Simulation summary

YAuSnTe3 (Cmcm) / r²SCAN+rVV10 / nearest-neighbour bond length d(Au–Te) 2.77 angstrom / nearest-neighbour bond length d(Y–Te) 3.10 angstrom / nearest-neighbour bond length d(Sn–Te) 3.21 angstrom